DFT results

silicon impurity at the CSL Σ9 (114)[1-10] symmetric tilt boundary in fcc iridium, one solute per 1.25 nm² of boundary area by r²SCAN (remark: not checked against measurements; the parted cell's thin grains changed as it relaxed) → free-surface segregation energy from a substitutional site in bulk Ir (negative if bound) (solute left where the cleavage finds it) -1.24 eV